First-principles data

non-crystalline SiCN hydrogenated to 39 at.% H (cell formula Si36N22C28H54), one HCl molecule, one simulation cell's bottleneck, Si13C10N3 ring, centered 1.73 Å from the closest atom of the pristine glass, closest contact H···H = 1.98 Å / PBE0-D3(BJ) on r2SCAN+rVV10 geometries (remark: not checked against measurements; the glass is a bond-switching model; for the intact gas, which may also react with the glass) / barrier to permeation (highest point of the easiest path through the glass, relative to the free gas): 0.61 eV / barrier to diffusion (highest point of the easiest path through the glass, relative to the lowest site): 1.23 eV
substitutional N at the O site in a-InGaZnO with In:Ga:Zn = 3:1:2, in place of an O atom that had three In neighbors at 2.08, 2.09 and 2.12 Å, Fermi level at the bottom of the conduction band, with 1/2 N2 and 1/2 O2 as references / HSE06 (relaxed in HSE06) (remark: a learned potential made the glass; not checked against measurements, and a related check on crystals missed; one site in one model) / formation energy (charge +1): 5.43 eV / formation energy (charge 0): 4.51 eV / formation energy (charge -1): 4.24 eV
gaseous AlCl(OH2), name: aquachloroaluminium / ωB97M-V//ωB97X-D3(BJ) / Al 3s share of the orbital emptied by vertical ionization: 62 % / Cl 3p share of the orbital emptied by vertical ionization: 18 % / Al 3p share of the orbital emptied by vertical ionization: 13 % / root-mean-square radius of the orbital emptied by vertical ionization: 1.8 Å
Ga dangling bond back-bonded to three N atoms near the interface of SiO2 on the polar faces of GaN, 0.7 Å into the GaN from interface 1, the Ga face, (0001), of GaN against SiO2, total charge 0, reaction: among the atoms of Ga• + HCl, a step that breaks O-H and forms Ga-Cl / DFT-HSE06 (remark: one path at one site in one model; an end point may not be fully relaxed; not checked against measurements) / energy of the initial state relative to the neutral dangling bond alone and HCl in the gas: -0.14 eV / reaction energy from separated reactants to separated products: 0.80 eV
a-Si3N4 surface at coverages of 4.3 nm⁻² for NH2 and 4.3 nm⁻² for NH, F atom (in F5Mo; bonded to Mo; F-Mo 1.88 Å; one of 4 alike) of reacted MoF6 (split into F5Mo (on N) and F (on Si)), surface coverage 0.86 nm⁻² / r2SCAN on r2SCAN+rVV10 geometries (remark: one small patch, and a learned potential made the glass; the surface is metastable, as it has a lower form; other products may be lower) / Bader charge of F (ground state): -0.63 e / Bader charge of F (with the core hole, counting its charge): 0.03 e / adsorbate's gain of Bader electrons with the core hole (which overstates the charge transfer): 0.25 / range of the initial-state F 1s shifts over the like atoms (highest less lowest): 0.18 eV
In1 Lu2 Ni2 in Cmmm, geometry optimized at the r²SCAN level, axis convention c < a < b / PBEsol + Boltzmann transport with a constant mean free path (remark: the same calculation in r2SCAN missed its lab check; so anisotropic that a polycrystal's value can lie far from the mean) / apparent carrier density from the size of the mean Hall coefficient at 295 K: 5.64 ×10²² cm⁻³ / Hall mobility at 295 K per nm of mean free path: 0.832 cm²/(V s)
gaseous W(CO)4(NCMe)⁺, doublet, cation of: (acetonitrile)tetracarbonyltungsten / ωB97X-D3(BJ) / shortest W-C distance (center to ligand): 1.994 Å / longest W-C distance (center to ligand): 2.073 Å / W-N distance: 2.159 Å / smallest C-W-C angle: 88 degrees / largest C-W-C angle: 179 degrees / smallest C-W-N angle: 90 degrees
Ru(0001)-p(2×2)-O (θ = 1/4, hcp sites), O atom (bonded to Ru) of intact adsorbed RuO4, surface coverage 0.99 nm⁻² / PBEsol ΔSCF on r2SCAN+rVV10 geometries (remark: its lab check passed, but had no case like this; partly dissociated, with a bond stretched by over 18%; at best metastable, as a reacted form is lower) / core-level O 1s binding energy (from the Fermi level, calibrated to one measured line): 529.88 eV
SiH(NMe2)3 adsorbed on bare α-Al2O3(0001), undissociated, 0.73 molecules/nm² / RPBE-D3//r2SCAN+rVV10 (remark: not checked against measurements) / adsorption energy (negative if bound): -2.23 eV
an N vacancy near the interface of Si4O5N2 on Si(001), 0.1 Å into the amorphous Si4O5N2 from interface 2, at a site bonded to 3 Si, Fermi level at the VBM of Si, against N2 molecules / HISS (remark: one site in one model; includes a wider rearrangement of the stack; not checked against measurements) / formation energy (charge -1): 4.62 eV
gas-phase ion-pair formation e⁻ + Rh(iPr-amd)(CO) → Rh(iPr-amd)⁻ + CO⁺ + e⁻, iPr-amd: N,N'-diisopropylacetamidinato / PBE0-D3(BJ)//ωB97X-D3(BJ) (remark: not checked against measurements; a ground state's spin is unsure) / thermochemical threshold energy at 0 K: 16.05 eV
gaseous CF3CF2CHF2, name: 1,1,1,2,2,3,3-heptafluoropropane / ωB97M-V without VV10//ωB97X-D3(BJ) / dipole moment: 1.45 D / mean static electronic polarizability: 6.68 Å³
near-interfacial V_O defect containing 2 added F atoms, a-Al2O3 on a-InGaZnO4, a-InGaZnO4 side of interface 2, d = 2.5 Å / DFT-r2SCAN (remark: one site in one model; shallow levels aren't counted) / stable charge across the gap of amorphous InGaZnO4: 0.00 e
breaking of the Si-N bond by OH⁻(aq) in SiN_x modeled as the cluster Si(OH)3-N(SiH3)2, associative pathway, 3 additional explicit waters, etchant concentration 1 mol/L / DLPNO-CCSD(T)/CBS//B3LYP-D4 plus ωB97M-V/SMD solvation (remark: this method missed its lab check) / Gibbs energy of the reactant complex relative to the separated reactants (25 °C): -16.8 kJ/mol / Gibbs energy of the first transition state relative to the separated reactants (Si-O forms and H transfer, 25 °C): 50.5 kJ/mol / Gibbs energy of the intermediate relative to the separated reactants (adduct, 25 °C): 16.2 kJ/mol / Gibbs energy of the second transition state relative to the separated reactants (Si-N breaks and H transfer, 25 °C): 53.0 kJ/mol / Gibbs energy of the product complex relative to the separated reactants (25 °C): -35.0 kJ/mol
Cu adatom on Al/Cu-terminated D513 Cu2Al3(11-20), bulk-terminated surface / RPBE + transition-state theory with r2SCAN vibrations (remark: the same calculation in r2SCAN missed its lab check on pure metals' adatoms; this ideal face wouldn't be stable in equilibrium; the path runs obliquely to this direction) / log10 of the defect's own diffusion coefficient in cm²/s at 300 °C (along [001]): -13.8
gas-phase ion-pair formation e⁻ + AlHMe → AlH⁺ + CH3⁻ + e⁻ / CCSD(T)//ωB97X-D3(BJ) (remark: not checked against measurements) / thermochemical threshold energy at 0 K: 10.14 eV